DFT-PBEsol predicts that the neutral Hf vacancy (site 2 of 2) in ordered HfAs0.5P0.5 in R3m, No. 160 (52-atom cell, from the pure elements) has an E_form of 3.81 eV.